| Compound | Space group | System | Functional | Remark | Result |
|---|---|---|---|---|---|
| MnTiO$_4$(001) surface | P2/c | 7.3 Å slab | r²SCAN+rVV10 | not the ground state | valence band maximum below the vacuum level 6.8 eV |
| In$_2$Sc$_6$O | Fm-3m | neutral missing O atom (v$_{O}$), 36-atom supercell, elemental reference states | r2SCAN meta-GGA | - | formation energy 6.5 eV |
| AlTi$_2$ | P6$_3$/mmc | - | DFT-LDA | - | mean density of states in a window of roughly ±0.4 eV centred on E$_F$ 1.132 states/eV per atom |
| NiSi | Pmmn | Ga replacing Si (Ga$_{Si}$), 1/16 substitution | r²SCAN+SOC | - | mean density of states in a window of roughly ±0.4 eV centred on E$_F$ 0.235 states/eV per atom |
| Fr₂KCdF₆ | No. 87 | neutral fluorine monovacancy (V_F) (site 2 of 2), 30-atom cell, from the pure elements | r2SCAN meta-GGA | doubtful: a label or description may not fit the structure that was computed | formation energy 0.7 eV |
| ordered Si$_{0.5}$Ge$_{0.5}$ | P1 | neutral Si on the Ge site (Si$_{Ge}$) (site 4 of 7), 28-atom host supercell, Si-rich regime | SCAN | doubtful: it includes the strain energy of another functional's geometry | formation energy 0.0 eV |
| Mg2RhAl4Ge2 | C2/m | neutral Ge vacancy, 36-atom cell | MS-PBEl | - | mean density of states in a window of roughly ±0.4 eV centred on E$_F$ 0.262 states/eV per atom |
| RhNiP | P4/nmm | (100) surface, 3.5 Å film | DFT (PBEsol) | - | surface energy γ 1.9 J/m2 |
| TlFeBr3 | Pnma | (001) surface, 22.6 Å film | optPBE-vdW | - | max. atomic spin moment m$_s$ 3.449 Bohr magnetons |
| Ta$_3$Ti$_5$C$_4$ | R3m | Hf replacing Ti (Hf$_{Ti}$) (site 1 of 3), 1/20 substitution | r2SCAN meta-GGA | - | substitution energy 0.2 eV |
| Ga$_4$CoSc$_5$ | P4/mmm | - | r2SCAN meta-GGA | - | total magnetic moment per atom 0.1 μ_B/atom |
| Pd$_3$Rh | Pm-3m | neutral Pd on the Rh site (Pd$_{Rh}$), 32-atom host supercell, Pd-rich regime | PET-OMAD-S (machine-learned potential) | - | formation energy 0.0 eV |
| Mg4La2PtAg | Amm2 | (010) surface, 4.4 Å film | DFT (PBEsol) | - | work function φ 3.2 eV |
| GaAl4N5 | Cm | neutral Ga vacancy, 50-atom cell, from the pure elements | r2SCAN meta-GGA | - | formation energy 7.4 eV |
| In$_3$CuCo(11-20) surface | P3m1 | 6.6 Å slab | vdW-DF3-opt1 | doubtful | mean density of states in a window of roughly ±0.2 eV centred on E$_F$ 0.648 states/eV per atom |
| Heusler TiCo2Al | Fm-3m | Fe substituting for Co, 1 in 16 | DFT (PBEsol) | - | mean density of states in a window of roughly ±0.4 eV centred on E$_F$ 0.581 states/eV per atom; spin polarization P close to the Fermi level 36.36 %; total spin moment m$_s$ of the cell 6.697 Bohr magnetons; max. atomic spin moment m$_s$ 0.557 Bohr magnetons |